Q: What does PET-MAD-S 1.6 (machine-learned potential) give for Al (Fm-3m, cubic) (under uniaxial strain of +1% in the [110] direction)?
A: The strain energy E_s is 0.363 meV atom⁻¹ and the uniaxial stress σ (positive in tension) is 0.809 GPa.

Task: estimate the PET-OMAD-S (machine-learned potential) result for kotulskite (PdTe).
Answer: modulus of rigidity (Hill average) 24.05 GPa, E_VRH 67.21 GPa, C11 140.0 GPa, C12 102.8 GPa, C13 83.68 GPa and C33 160.5 GPa

Q: What does DFT (LDA) give for CsCl-type PdCa (Pm-3m)?
A: The C11 is 91.31 GPa, the C12 is 64.91 GPa, the C44 is 35.22 GPa, the Poisson's ratio ν_H in the Hill approximation is 0.354, the isotropic aggregate V_P is 4.136 km/s and the transverse acoustic velocity v_T in polycrystalline form is 1.964 km/s.

Task: estimate the DFT-PBEsol result for B2 IrAl ((001)-plane biaxial strain: -1%).
Answer: average volume per atom 13 Å³ per atom

Q: What does B3LYP give for rock-salt SrS (Fm-3m, cubic) (under uniaxial strain of +1.2% in the [111] direction)?
A: The calculated bandgap is 4.2 eV.
Measurements on unstrained SrS (Fm-3m) find a band gap of 4.1 eV (298 K).

Q: What does rVV10 give for rock-salt TiC ((110)-plane biaxial strain: +1.6%)?
A: The density of states within about 0.2 eV of the Fermi energy is 0.155 states/eV per atom, the ⟨v_F⟩ is 5.483 10⁵ m/s, the ħω_p (directional average) is 3.525 eV, the ⟨ρλ⟩ (orientational average) is 24.05 10⁻¹⁶ Ω m², the strain energy E_s is 8.132 meV atom⁻¹ and the ⟨σ_∥⟩ (tension positive) is 7.912 GPa.

Q: What does DFT-PBEsol give for chalcopyrite CdGeAs2 (I-42d)?
A: The average volume per atom is 25 Å³ per atom.

Task: estimate the DFT-PBEsol result for MgGeN2 (P3m1, trigonal).
Answer: lattice parameter a 3.209 Å, c-axis length 5.369 Å, D_calc 4.333 g/cc, nearest-neighbor distance averaged over all atoms 1.875 Å, minimum distance from Mg to its nearest neighbors 1.988 Å and longest center-to-vertex distance in the Mg coordination polyhedron 2.149 Å
In the lab, MgGeN2 (Pna21) shows a density of 4.41 g/cm³ (X-ray density, X-ray powder diffraction).

Task: estimate the DFT-r2SCAN result for LiMg (Cmme, orthorhombic) (2:2 superlattice).
Answer: resistivity ρ at 300 K 6 μΩ-cm

Q: What does DFT-PBEsol give for L21 TiPd2Sn?
A: The density of states within about 0.2 eV of the Fermi energy is 0.623 states/eV per atom and the ⟨v_F⟩ is 3.379 10⁵ m/s.

Task: estimate the Stillinger-Weber (force field) result for ordered CdS0.5Se0.5 (P-4m2, tetragonal) ((001)-plane biaxial strain: -0.8%).
Answer: average volume per atom 26 Å³ per atom

Q: What does MACE-MPA-0 (machine-learned potential) give for VTaNbC3 (I4mm, tetragonal)?
A: The bulk modulus B_0 is 317 GPa.